Formula  Symmetry  Case  experiment  Theory  Remark  Result
Ru3PtNi2(100) slab  Pmma  3.7 Å thin film  -  DFT-HSE06  doubtful: it includes the strain energy of another functional's geometry  γ_surf 2.50 J/m²
YIrSi  Pnma  -  band gap = 0 eV (a metal, no gap)  DFT-PBEsol  -  calculated energy band gap 0.00 eV
Pt4Ag(100) slab  C2/m  12.2 Å thin film  -  vdW-DF-cx  doubtful: it includes the strain energy of another functional's geometry  γ_surf 2.37 J/m²
CaNiSi2  -  film with its surfaces parallel to the (11-20) planes, roughly 8 angstroms thick, using the ordered phase's crystallographic axes  -  HSE03+SOC  -  electronic DOS in a window of about ±0.2 eV centered on the Fermi energy 0.313 states/eV per atom